Calculated properties

* AgCl₆CrCs₂ (P3̄m1), -2% uniaxial strain parallel to [112̄0]: DFT-HSE06 largest local magnetic moment (spin contribution) 3.012 μ_B